{"compound": "CaYb2O4", "space_group": "Pnma, orthorhombic", "method": "r²SCAN", "sizes of spin moments (with spin-orbit coupling, Yb) [μB]": 0.85, "net spin moment (with spin-orbit coupling) [μB per formula unit]": 1.83}